Calculations on Dy2CuGe4O12 in P-1 with r2SCAN+rVV10 (remark: 4f moments left out; the magnetic order is undecided) yield a net moment of 0.1 μB per atom.

With r2SCAN, we obtain for CrVS3 in R-3 a volume of 17 Å³ per atom.

Calculations on AuGa2 in Fm-3m with r2SCAN yield a relative energy of the rutile form of 172 meV per atom.

With r2SCAN, we obtain for AgZn2GaSe4 in I-42m a net moment of 0.0 μB per atom.

With derived from diffusion Monte Carlo on cohesion (with LDA's fixed nodes) and from the RPA on formation and cohesion (on r2SCAN's orbitals), we obtain for Ca2Si5N8 in Cc a shortfall of the RPA's cohesive energy of 0.24 eV per atom.

Calculations on Te in P3121 with r2SCAN yield a density of 5.82 g/cm³, an energy above competing phases of 0 meV/atom and a cohesive energy of 2.27 eV/atom. In experiments on it, the density is 6.232 g/cm³ (298 K) and the cohesive energy is 47 kcal/mol.

Calculations on Nb2B3 in Cmcm with r2SCAN yield an energy of formation of -0.8 eV per atom.

With vdW-DF-cx, we obtain for NdRuBr in P-3m1 an energy of formation of -0.9 eV per atom.